DFT results

formula & symmetry & system & theory & result \\
\hline
m-zirconium dioxide & - & Ga_Zr-Y_Zr associate, charge -2, atom: Y with 7 O at 2.17 to 2.41 Å, part of the defect & r2SCAN & ground-state q_Bader(Y) 2.23 e \\
molybdenum disilicide (MoSi2) & #139 & Y_Si & r2SCAN & Bader charge on Y 1.39 e; local magnetic moment on Y 0 μ_B; relaxation volume 16.3 Å3; shortest Y-Mo interatomic distance 2.70 Å; shortest Y-Si interatomic distance 2.73 Å \\